Computed values

According to r2SCAN, a freestanding sheet of TiP$_2$O$_6$F$_2$ in P$\bar{3}$m1 (thickness of 2 layers) has an average electron effective mass of 1.04 m_e.